[rev-vdW-DF2 with spin-orbit coupling] a bilayer of α-In2Se3 (fourfold side up) on α-In2Se3 (fourfold side down) in AbBcA BaCcB stacking, under a vertical pressure of 0.5 GPa, sites lettered from the bottom, anions in capitals (remark: not checked against measurements; a layer's own planes slip at some shifts, so it may keep its form only by symmetry): difference in mean electrostatic potential at the atomic sites (upper layer minus lower) = 38.8 mV